Compound	Case	Method	Remark	Result
a-InGaZnO (In:Ga:Zn = 3:1:2)	O atom (bonded to 2 In and 1 Ga; 1.97 Å from the defect) at interstitial H (charge +1; as a hydroxyl; nearest metals In at 2.4 Å, In at 2.4 Å, Ga at 2.4 Å, Zn at 2.6 Å and Zn at 3.2 Å)	DFT (r2SCAN)	such values missed their lab check; a learned potential made the glass	quadrupole coupling C_Q of ¹⁷O 4.50 MHz; field-gradient asymmetry η 0.87
a-InGaZnO (In:Ga:Zn = 2:1:2)	O atom (bonded to 3 In; 3.53 Å from the defect) at an O vacancy (charge 0; the missing O was bonded to 2 In, 1 Ga and 1 Zn; nearest metals Zn at 1.5 Å, Ga at 1.6 Å, In at 2.7 Å, In at 2.7 Å and Zn at 3.2 Å)	HSE06 on r2SCAN geometries	such values missed their lab check; a learned potential made the glass	quadrupole coupling C_Q of ¹⁷O 4.23 MHz